First-principles data

| formula | symmetry | system | functional | remark | total spin moment m$_s$ of the cell [μB] | largest single-site spin moment (m$_{max}$) [μB] |
|---|---|---|---|---|---|---|
| MgZn3O4 | Pmm2 | N substituting for O (next to 2 Mg and 2 Zn), 25% N | WC | doubtful: the moment doesn't fit the electron count, so bands are partly filled on this k-mesh | 0.674 | 0.296 |
| AlIn$_5$N$_6$ | P3m1, No. 156 | C$_{\mathrm{N}}$ center (site 1 of 6), 1 out of 18 | DFT (r2SCAN) | doubtful | 0.126 | 0.046 |